Simulation summary

| compound | case | functional | remark | log₁₀ of the uptake-rate ratio of WC(0001) to SiO2 at 250 °C | log₁₀ of the uptake-rate ratio of WC(0001) to SiO2 at 400 °C | log₁₀ of the uptake-rate ratio of WC(0001) to SiO2 at 550 °C |
|---|---|---|---|---|---|---|
| bare WC(0001), ending in W versus amorphous SiO2 with 4.1 OH per nm² | initial uptake of MoOCl4 with no inhibitor, precursor at 10 Pa | transition-state theory on optB88-vdW//r2SCAN+rVV10 (no better than guessing on published processes) | r2SCAN+rVV10 missed its lab check on sticking probabilities; first steps on ideal surfaces, not a film's selectivity; one patch of a glass that a learned potential made; the slab has a lower form; this approach missed its lab check on selectivity; uptake on WC(0001) may be too high | 1.1 | 1.9 | 2.4 |